crystal & symmetry & functional & result \\
\hline
EuMgCdTl & F-43m & r2SCAN & plasma frequency 4.44 eV; rms Fermi velocity 7.32 ×10⁵ m/s; resistivity times mean free path 18.5 ×10⁻¹⁶ Ω m² \\
Na3PuTi2Te6 & C2/m & r2SCAN+rVV10 & plasma frequency 0.18 eV; rms Fermi velocity 1.24 ×10⁵ m/s; lowest plasma frequency 0.09 eV; highest plasma frequency 0.26 eV; spin polarisation of current 100 % \\
Sc3GaO & Pm-3m & r2SCAN & plasma frequency 3.64 eV; rms Fermi velocity 3.75 ×10⁵ m/s; resistivity times mean free path 14.2 ×10⁻¹⁶ Ω m² \\
SrSiH & R-3m & r2SCAN & plasma frequency 2.05 eV; rms Fermi velocity 4.38 ×10⁵ m/s; resistivity times mean free path 53.2 ×10⁻¹⁶ Ω m²; lowest plasma frequency 0.74 eV; highest plasma frequency 2.45 eV; resistivity times mean free path along best axis 37.3 ×10⁻¹⁶ Ω m² \\